Computed values

r2SCAN+rVV10 gives the etch step *ZnCl + HCl(g) → *ZnCl-Cl + H (on 1 O), where Cl is shared with Zn (HCl splitting its H-Cl bond; once the site has reacted with 1 HCl) on pristine (10-10) facet of hexagonal wurtzite ZnO (1.34 nm² supercell) a length of the new Zn-Cl bond in the product of 2.67 Å.